Simulation summary

Q: What does OFR2 give for Be3CdZn2Te6 in P3m1, #156?
A: The electron band mass is 0.34 m_0.

Task: estimate the r2SCAN result for ordered ZnS0.75Te0.25 in I-42m, #121.
Answer: electron band mass 0.18 m_0

Q: What does rVV10 give for AlFBrI in R3m, #160 (remark: doubtful)?
A: The electron band mass is 0.16 m_0.

Q: What does TASK give for ordered W0.5Mo0.5O2 in R3m, #160?
A: The electron band mass is 0.62 m_0.

Task: estimate the HSE06+D3(BJ) result for Bi2InSbTe6 in Cm, #8.
Answer: electron band mass 0.23 m_0

Q: What does EV93 give for Rb2SeCl4Br2 in I4/mmm, #139?
A: The electron band mass is 0.57 m_0.

Q: What does PBEsol give for ordered ZnS0.5Se0.25Te0.25 in Pm, #6?
A: The electron band mass is 0.13 m_0.

Q: What does PBEsol give for FrInTe2 in P63/mmc (remark: doubtful)?
A: The electron band mass is 0.28 m_0.

Q: What does vdW-DF3-opt2 give for RbCaCO3F in P-6m2, #187?
A: The electron band mass is 0.56 m_0.

Task: estimate the r2SCAN+D3(BJ)-ATM result for LuSc3N2O3 in Cm, #8.
Answer: electron band mass 1.12 m_0

Q: What does PBEsol give for Cs2CuAuO4 in Amm2, #38 (remark: doubtful)?
A: The electron band mass is 2.13 m_0.

Q: What does vdW-DF2 give for Cs2AuBr in R-3m?
A: The electron band mass is 0.41 m_0.

Task: estimate the HISS result for Au3AlGa2O6 in C2/m, #12.
Answer: electron band mass 0.53 m_0

Task: estimate the HSE06 result for YSc5AlN7 in R3m, #160.
Answer: electron band mass 0.29 m_0

Task: estimate the PBEsol result for Ag2CaCl4 in C2/m, #12.
Answer: electron band mass 0.41 m_0

Task: estimate the r2SCAN+D3(BJ) result for SrGaTaS5 in C2/c, #15.
Answer: electron band mass 0.22 m_0

Q: What does r2SCAN give for AlIn3S4Se2 in Cm?
A: The electron band mass is 0.30 m_0.

Q: What does PBEsol give for Ca2SnSe3 in P-3m1, #164?
A: The electron band mass is 0.22 m_0.

Q: What does LDA give for CdSc2SeTe3 in P1, #1?
A: The electron band mass is 1.03 m_0.

Q: What does r2SCAN give for Li7AgO4 in P-43m, #215?
A: The electron band mass is 0.57 m_0.

Task: estimate the r2SCAN result for CaFe2S4 in I4/m, #87.
Answer: electron band mass 1.83 m_0

Q: What does LDA give for Na2Li2SrP2 in R-3m, #166?
A: The electron band mass is 0.38 m_0.

Task: estimate the PBEsol+SOC result for NaPbIrH6 in P3m1.
Answer: electron band mass 0.76 m_0

Q: What does MVS give for Ca3LaY3O9 in R3, #146?
A: The electron band mass is 0.58 m_0.

Task: estimate the PBEsol result for KGaSnSeS3 in P1, #1.
Answer: electron band mass 0.40 m_0

Q: What does LDA give for KRbLi2ZrTe4 in P2, #3?
A: The electron band mass is 0.88 m_0.

Task: estimate the PBEsol result for Rb5AuO2Te in P4/mmm, #123.
Answer: electron band mass 0.92 m_0

Q: What does r2SCAN give for Ba4CaTe5 in I4/mmm (remark: doubtful)?
A: The electron band mass is 0.40 m_0.

Q: What does r2SCAN give for ordered Ag3AuTe1.5Se0.5 in R3, #146?
A: The electron band mass is 0.23 m_0.

Task: estimate the PBEsol result for In2GaAl3P6 in P31m, #157.
Answer: electron band mass 0.32 m_0

Q: What does r2SCAN give for Cs4Ag2CuAuTe4 in Imm2, #44?
A: The electron band mass is 0.05 m_0.

Q: What does optB86b-vdW give for SnHf4O9 in C2, #5?
A: The electron band mass is 1.76 m_0.